Computed values

| Compound | Symmetry | System | Functional | Remark | Result |
|---|---|---|---|---|---|
| first transition state in the aqueous cleavage of the Si-N bond of Si(NH2)2F-NHSiH3 (a cluster model of silicon nitride) by HF with HCl | - | 3 further explicit waters, etchant at 1 mol/L, its parts already together, associative path; at this point: Si-F forms and H transfer | ωB97M-V/SMD//B3LYP-D4 | - | Wiberg index of the scissile Si–N bond to the leaving group 0.83; IAO net charge q(Si) of the central atom 1.89 e; q_IAO(leaving N) -1.20 e; bond order (Wiberg) of the nascent Si–F bond 0.09 |
| Lu5Au2Te2 | Cmce | relaxed using the r2SCAN functional, b the shortest axis and a the longest | PBEsol + Boltzmann transport with a constant mean free path | the same calculation in r2SCAN missed its lab check; without dispersion, so weakly bound layers or chains may lie too far apart; so anisotropic that a polycrystal's value can lie far from the mean | Hall carrier density at 295 K from the absolute value of the average Hall coefficient 1.59 ×10²² cm⁻³; ratio of Hall mobility to mean free path (in nm) at 295 K 1.24 cm2/V·s |
| B2H6 adsorbed on fluorinated α-Al2O3(0001), with 15.3 bridging F per nm² | - | coverage 0.73 per nm², intact | rev-vdW-DF2//r²SCAN+rVV10 | not checked against measurements | energy of adsorption, negative when adsorption is favorable -0.20 eV |
| zincblende indium arsenide | F-43m | B interstitial defect (B(i)) | r²SCAN+rVV10 with HSE06 band edges | a charge may not be stable; a lower state may be missing; spin-orbit coupling matters here, and is left out; this method missed its lab check | trap level E_t − E_v (+3/+1) 0.05 eV; trap depth E_c − E_t (+3/+1) 0.38 eV |
| a free-standing (100) film of 6 cation layers cut from monoclinic (P21/c) ZrO2 | - | with 1 × (O replaced by NH) on each face per 28 Å² cell | HSE06 on r²SCAN+rVV10 geometries | not checked against measurements; sensitive to the arrangement of H | absolute vacuum-level difference between the two surfaces 0.00 eV; change in ionization potential relative to the bare film (from the bulk VBM, averaged over both surfaces) -1.50 eV |
| gaseous AuO⁺ | - | triplet, cation of: gold monoxide | ωB97X-D3(BJ) | - | Hirshfeld charge q(Au) 0.83 e; Hirshfeld charge q(O) 0.17 e; integrated spin density on the Au atom (Hirshfeld partitioning) 0.28; integrated spin density on the O atom (Hirshfeld partitioning) 1.72 |
| *CH3CH → *CH3C + *H on t-MoSi2(112) (tetragonal phase, Si-terminated) | - | - | r²SCAN+rVV10//rev-vdW-DF2 | not checked against measurements | reaction energy for separately adsorbed reactants and products -0.33 eV |
| reaction Ru(CH2CHCHCH2)(PhEt)* → Ru(PhEt)* + CH2CHCHCH2* on Ru(0001) precovered with 0.6 PhEt per nm² | - | 1.59 nm² cell, PhEt: ethylbenzene | rev-vdW-DF2 | DFT didn't follow the whole path | length of the breaking Ru-C bond in the transition state 3.00 Å; absolute value of the transition-state imaginary frequency, frozen slab 70 cm^-1; Q_ads^TS (Bader, net) -0.65 e; ZPVE correction to the forward barrier height -0.09 eV |
| the aqueous equilibrium [ReO3(OH)(H2O)] + H4SiO4 ⇌ [ReO3(H3SiO4)(H2O)2] | - | ligand, in any protonation state: silicate | PBE0-D3(BJ)/SMD//B3LYP-D4 with no outer waters | not checked against measurements, and ωB97M-V/SMD's mean absolute error on binding constants is 8.1 log units | log K_eq at 25 °C -3.2 |
| wurtzite ZnO | P63mc | Be migration by the interstitial mechanism, path: the lowest for long-range travel within one plane, charge +2 | PBEsol | not checked against measurements | ΔP_min, lowest principal value of the transition-state elastic dipole tensor less the orientational average of the ground-state one (P > 0 for expansion) -5.9 eV; middle principal value of the elastic dipole difference between the transition state and the orientational average of the ground state, positive for expansion -1.6 eV; maximum eigenvalue of the elastic dipole difference P_saddle − ⟨P_gs⟩, with ⟨ ⟩ the average over orientations (positive = expansive) 0.0 eV |
| O vacancy in amorphous In–Zn–O with a cation ratio In:Zn of 1:3 | - | - | r2SCAN | a learned potential made the glass; not checked against measurements; the RPA puts such levels lower in energy; some of its traps are shallow in r2SCAN, and may ionise in a larger cell | σ[ε(+2/0)] over samples, each charge at its lowest-energy site 0.19 eV |
| gas-phase reaction As(CF3)3 → As(CF3)2 + CF3 | - | - | ωB97M(2)//PBE0-D3(BJ) | - | bond-breaking enthalpy at 298 K 261.3 kJ/mol |
| gas-phase dissociative ionization e⁻ + BH3(SMe2) → BH3 + Me2S⁺ + 2 e⁻ | - | - | CCSD(T)//ωB97X-D3(BJ) | not checked against measurements | thermochemical threshold E_th(0 K) 9.69 eV |
| NaCu4S4 | P-3m1 | after r2SCAN structural relaxation | PBEsol + Boltzmann transport with a constant mean free path | not checked against measurements | three-axis-averaged transverse orbital Δρ/ρ(0) at Bℓ = 100 T nm (ℓ the mean free path) 1.1 %; three-axis-averaged transverse orbital Δρ/ρ(0) at Bℓ = 1000 T nm (ℓ the mean free path) 47 %; orbital LMR at B × MFP = 100 T nm (mean of three axes) 1.6 %; orbital LMR at B × MFP = 1000 T nm (mean of three axes) 32 % |
| 2H-WSe2 | P63/mmc | interstitial Au | DD-RSH-CAM | a lower state may be missing; a charge may not be stable; this method missed its lab check on levels | ZPL (h⁺ capture at q = 0) 1.10 eV; lattice reorganization energy λ (h⁺ capture, initial q = 0) 0.08 eV; luminescence peak if a centre of charge 0 captures a hole radiatively 1.02 eV; photoluminescence linewidth at 300 K for recombination of a valence-band hole with the defect in charge state 0 0.15 eV |
| the gas-phase reaction SiH3Me + NH3 → SiH3(NH2) + CH4 | - | - | PBE0-D3(BJ) | not checked against measurements; the barrier from the reactants' complex may be much higher | enthalpy of activation at 298 K (one step, relative to separated reactants) 192.3 kJ/mol; Eyring activation entropy of one step at 298 K and 1 bar, with separated reactants as reference -134 J/(mol K) |
| HCOOH* → COOH* + H* on Rh(111) already carrying 3.0 × 10¹⁴ CH2CHCH2/cm² | - | slab cell with a surface area of 1.01 nm² | rev-vdW-DF2 | this method missed its lab check on clean surfaces' barriers; the clean surface's value is doubtful | change in transition-state energy from the clean surface, with both energies relative to the gas 0.01 eV |
| gas-phase reaction AlEt3 → AlHEt2 + C2H4 | - | - | transition-state theory on ωB97M-V//PBE0-D3(BJ) | not checked against measurements | log10 of the high-pressure-limit rate constant in s⁻¹ at 200 °C -1.5; log10 of the high-pressure-limit rate constant in s⁻¹ at 300 °C 1.0; log10 of the high-pressure-limit rate constant in s⁻¹ at 400 °C 2.8 |
| wurtzite GaN with Sc on 33.3% of the cation sites | - | (0001) film at +1% biaxial strain, one quasi-random Ga32Sc16N48 cell | r2SCAN | the same calculation in r2SCAN+rVV10 missed its lab check | basal-plane high-frequency permittivity ε_∞,11, 3 ∥ c 5.78; high-frequency dielectric constant parallel to the c axis 5.94 |
| cubic yttrium oxide | - | Ti–vacancy defect pair (TiY–VY), in the lowest-energy configuration along its migration path | PBEsol | a rival form or path lies close; not checked against measurements | relaxation volume ΔV_rel of the -2 charge state, Fermi energy at the valence band edge -3.6 Å3; defect relaxation volume in charge state -2 at E_F = E_CBM -11.8 Å3 |
| gaseous ZrCp2Me | - | name: bis(cyclopentadienyl)(methyl)zirconium | PBE0-D3(BJ)//ωB97X-D3(BJ) | not checked against measurements | vertical ionisation energy (VIE) 5.72 eV; IE_ad 5.69 eV |
| O(2×1)/Mo(110) with threefold-hollow adsorption at θ_O = 0.5 | - | surface Mo atom (bonded to 2 O and 10 Mo, and to N of the adsorbate; 1.0 Å below the adsorbate-free surface's top heavy atom) beside intact adsorbed pyridine, adsorption density 0.89 nm⁻² | r²SCAN ΔSCF on r²SCAN+rVV10 geometries | its lab check passed, but had no case like this | Mo 3d5/2 core-electron binding energy (CEBE) from E_F on a scale anchored to one measured line 228.41 eV; molybdenum 3d5/2 core-electron binding energy shift (ΔCEBE) from the same level in the substrate 0.51 eV; Mo 3d5/2 core-level shift excluding final-state screening, relative to the same line of the substrate 0.58 eV; Mo 3d5/2 XPS shift due to final-state effects, measured from the substrate's own peak -0.07 eV |
| Cr_S in free-standing monolayer 2H-MoS2 | - | - | rev-vdW-DF2 | a lower bound, as the guest's own compounds aren't counted; not checked against measurements | formation energy of the neutral defect under Mo-rich conditions, with μ_Cr referenced to bcc Cr 2.91 eV; formation energy of the neutral defect under S-rich conditions, with μ_Cr referenced to bcc Cr 4.25 eV |
| dissociative (e,2e) reaction of gas-phase NiCl2(PH3) leading to neutral NiCl(PH3) and the Cl⁺ ion | - | - | PBE0-D3(BJ)//ωB97X-D3(BJ) | not checked against measurements; the double hybrid and the other functionals disagree | thermochemical threshold E_th(0 K) 15.93 eV |
| breaking of the Si–O bond in the SiO2 model compound Si(OSiH3)F2-OSiH3 by HF combined with H3PO4 under aqueous conditions | - | with 3 extra water molecules treated explicitly, 1 mol L⁻¹ preassembled etchant, via an associative pathway | LC-ωPBE-D3(BJ)/SMD//B3LYP-D4 | this method missed its lab check | reactant-complex free energy at 25 °C, referenced to the free reactants 32.3 kJ/mol; Gibbs free energy change at 25 °C from the separated reactants to transition state 1 (Si-F bond-forming step) 57.3 kJ/mol; Gibbs free energy of the first intermediate (adduct) relative to the separated reactants at 25 °C 25.7 kJ/mol; ΔG(separated reactants → adduct Int2) at 25 °C 35.6 kJ/mol; Gibbs energy ΔG of the Si–O bond-breaking transition state TS3 at 25 °C referenced to infinitely separated reactants 48.6 kJ/mol; Gibbs free energy of the product complex relative to the separated reactants at 25 °C 35.7 kJ/mol |
| hydroxylated m-HfO2(-111) with 2.3 terminal and 2.3 bridging OH groups per nm² | - | reaction O-H* + SiMe2(NMe2)2 → O-SiMe2(NMe2)* + HNMe2 (first ligand exchange), in-plane supercell area 1.31 nm² | RPBE//r²SCAN+rVV10 | r2SCAN+rVV10 missed its lab check on barriers; a higher saddle may lie on the way; a lower path may exist; other bonds change too; the barrier may be largely the molecule's release from another site | activation energy of the reverse reaction starting from the adsorbed products 1.42 eV |
| zinc-blende SiGe | F-43m | Sn migration by the interstitial mechanism, an ordered alloy, path: the lowest for long-range travel, charge 0 | r2SCAN | a rival form or path lies close; not checked against measurements | ΔP_min, lowest principal value of the transition-state elastic dipole tensor less the orientational average of the ground-state one (P > 0 for expansion) -10.7 eV; middle principal value of the elastic dipole difference between the transition state and the orientational average of the ground state, positive for expansion -1.3 eV; maximum eigenvalue of the elastic dipole difference P_saddle − ⟨P_gs⟩, with ⟨ ⟩ the average over orientations (positive = expansive) 11.7 eV |
| interstitial H in a non-crystalline In-Ga-Zn mixed oxide (In:Ga:Zn = 1:1:4 by moles of metal) | - | site average | HSE06 (relaxed in HSE06) | a learned potential made the glass; not checked against measurements | lowest single-hop barrier for proton transfer to another O, charge +1 0.63 eV |
| gas-phase reaction TaF4Cl → TaF4 + Cl | - | - | a collision-limit estimate on CCSD(T)//PBE0-D3(BJ) | not checked against measurements | upper bound on log10(k∞/s⁻¹) at 200 °C -28.5; upper bound on log10(k∞/s⁻¹) at 300 °C -20.5; upper bound on log10(k∞/s⁻¹) at 400 °C -15.0 |
| gaseous SbHBr2 | - | name: dibromohydridoantimony | binary-encounter-Bethe (BEB) theory on Hartree-Fock orbitals with an ωB97M-V threshold | not checked against measurements | total ionisation cross section σ_ion for 70 eV electrons 12.6 Å²; total ionisation cross section σ_ion for 100 eV electrons 11.6 Å²; total ionisation cross section σ_ion for 200 eV electrons 8.53 Å²; total ionisation cross section σ_ion for 500 eV electrons 4.71 Å²; total ionisation cross section σ_ion for 1000 eV electrons 2.78 Å² |
| surface reaction CH2N* → CH2* + N* on the Si-terminated MnP-type RhSi(011) surface (axes b < a < c) | - | - | optB88-vdW//rev-vdW-DF2 | the same calculation in rev-vdW-DF2 missed its lab check | E_TS − E_IS, with the adsorbed reactant as initial state 2.02 eV |
| Ga–P oxidation reaction between HO2⁻ and the Ga(OH)2(H2O)–PH2 molecular cluster model of GaP in aqueous solution | - | with 3 extra water molecules treated explicitly, 1 mol L⁻¹ etchant, oxidation via a multistep mechanism | PBE0-D3(BJ)/SMD//B3LYP-D4 | this method missed its lab check; includes the metal's uptake of water; the metal may hold too few waters | reactant-complex free energy at 25 °C, referenced to the free reactants -50.4 kJ/mol; Gibbs energy of the first transition state relative to the separated reactants (P-O forms and O-O breaks, 25 °C) 38.3 kJ/mol; Gibbs energy of the first intermediate relative to the separated reactants (with the bond whole and no new group other than water on the metal after the oxidant has split, 25 °C) -308.2 kJ/mol; TS2 free energy vs. free reactants (2 H transfers, 25 °C) -311.3 kJ/mol; Gibbs energy of the second intermediate relative to the separated reactants (with the bond whole and no new group other than water on the metal after the oxidant has split, 25 °C) -376.4 kJ/mol; Gibbs energy of the third transition state relative to the separated reactants (Ga-O forms, Ga-P breaks and 2 H transfers, 25 °C) -315.1 kJ/mol |